Calculated properties

| Formula | Space group | System | Theory | Remark | Result |
|---|---|---|---|---|---|
| MgCdZn3O5 | Cm | neutral Zn vacancy (site 2 of 3), 30-atom cell | DFT-r2SCAN | - | total magnetic moment per cell 2 μ_B; maximum site-projected spin moment 0.278 μ_B |
| BaYMnS4 | P21/m | neutral Mn-on-Y antisite, 28-atom cell, from the pure elements | DFT-HSE06 | doubtful: it includes the strain energy of another functional's geometry | energy of formation 4.52 eV |
| B2 VRu | Pm-3m | Si substituting for V, 1 in 16 | DFT-r2SCAN | - | density of states within about 0.4 eV of the Fermi energy 1.331 states/eV per atom |
| barium scandium phosphide Ba₂ScP₂ | C2/c | arsenic atom occupying a phosphorus lattice site (AsP), 1 in 12 | MS0 | - | density of states within about 0.4 eV of the Fermi energy 0.594 states/eV per atom |
| BRh₆Sn₄ | P6₃/mmc | neutral tin vacancy (VSn) (site 1 of 3), 44-atom cell | DFT-HSE06 | - | density of states within about 0.4 eV of the Fermi energy 0.277 states/eV per atom |
| Sn4Cd2Te5S | Cmmm | - | OFR2 | doubtful: it includes the strain energy of another functional's geometry | mixing energy relative to Sn₂CdS₃ and Sn₂CdTe₃ in the I4/mmm structure 23.80 meV per atom |
| Cd3Hg4STe6 | P1 | In substituting for Hg (site 2 of 4), 1 in 8 | DFT-HSE06 | - | calculated largest gap near EF 0.442 eV; calculated highest occupied to lowest unoccupied eigenvalue gap 0.000 eV |
| CaCl₂Cs₂I₂ | I4/mmm | tellurium atom occupying an iodine lattice site (TeI), 1 in 10 | TM | - | total magnetic moment per cell 1 μ_B; maximum site-projected spin moment 0.448 μ_B |